Calculated properties

Within r2SCAN+rVV10, the etch step (*Si)2(*SiH)Si(NH2) + HF(g) + H2O(g) → (*Si)(*SiH)SiF(NH2) + *SiH + H2O(g) (HF breaking the Si-Si back bond, with H2O as the proton's relay) on NH2/H-terminated Si(100)-(2×1) (one of each per dimer, all NH2 on one side of the row) (1.18 nm² cell) (remark: not checked against measurements; a better way to the gas may need less) is found to have a desorption energy E_des of the volatile product of 0.37 eV.
Within transition-state theory on r2SCAN+rVV10, the etch step (*O)3SiCl + HF(g) → (*O)3SiF + HCl(g) (HF replacing Cl) on α-cristobalite SiO2(101) slab terminated by 4.9 single Si–OH groups per nm² of surface (1.63 nm² cell) (remark: this method missed its lab check on barriers; a higher saddle may lie on the way) is found to have a log10 of the rate of passage through the TS in s⁻¹ per free site from the gas-phase reactant at 1 Torr and 250 °C of -7.8, a log10 of the rate of passage through the TS in s⁻¹ per free site from the gas-phase reactant at 1 Torr and 600 °C of -3.6, a log10 k (k in s⁻¹, reaction from the adsorbed state, 25 °C) of -16.8, a log10 k (k in s⁻¹, reaction from the adsorbed state, 250 °C) of -4.0 and a log10 k (k in s⁻¹, reaction from the adsorbed state, 600 °C) of 2.7.
Within scalar-relativistic MP2, the B–P pair (neutral atoms, isolated) (lowest electronic state found, relative to the separate atoms) (remark: not checked against measurements; less sure, as one determinant describes the pair poorly) is found to have a V(r = 0.15 Å) of 3018.1 eV.
The initial uptake of dicarbonyl(cyclopentadienyl)(ethyl)ruthenium with no inhibitor on bare Pt(111) versus amorphous SiO2 with 4.1 OH per nm² (precursor at 10 Pa) was studied in transition-state theory on r2SCAN+rVV10 (no better than guessing on published processes) (remark: this method missed its lab check on sticking probabilities; first steps on ideal surfaces, not a film's selectivity; one patch of a glass that a learned potential made; the slab has a lower form; this approach missed its lab check on selectivity; uptake on Pt(111) may be too high; uptake on SiO2 is rough), where its log10 uptake rate on Pt(111) minus log10 uptake rate on SiO2 at 150 °C equals 6.3, its log10 uptake rate on Pt(111) minus log10 uptake rate on SiO2 at 250 °C equals 6.1 and its log10 uptake rate on Pt(111) minus log10 uptake rate on SiO2 at 350 °C equals 5.9.